Simulation summary

Formula, System, Functional, Remark, Transition level above valence band of monoclinic HfO2 (+2/0) [eV]
an O vacancy near the interface of monoclinic HfO2(001) on amorphous SiO2, "3.4 Å into the monoclinic HfO2 from interface 1, at a site bonded to 3 Hf", DFT (r2SCAN), one site in one model; the defect moves or rebonds away from this site; the same calculation in HSE06 missed its lab check, 3.67